Simulation summary

When the band of the symmetric N-H stretch of hydrogen-bonded NH2 bonded to Si (one mode per cell) at the reacting site after the step N-H* + HfCp(NMe2)3 → N-Hf(C5H5)(NMe2)2* + HNMe2 on β-Si3N4(0001) with 6.0 NH2 and 6.0 NH per nm² (1.5 nm² cell) is calculated with GGA-PBEsol (remark: not checked against measurements; the product may have lower forms), the absolute IR intensity A per cell (E-field perpendicular to the surface) is 29 km/mol.
When a Si atom (bonded to 1 H at 1.47 Å and 3 N at 1.71 to 1.76 Å; 2.0 Å into the amorphous Si3N4 from the interface) in a stack of layer of SiO₂ on top of Si₃N₄ is calculated with HSE06 ΔSCF (remark: atoms' shifts narrowly missed their lab check; one small model of the interface; the frozen core made Si's shifts 12% too large in test molecules), the EB − ⟨EB⟩ for Si 2p (average taken inside the amorphous Si₃N₄) is -0.16 eV.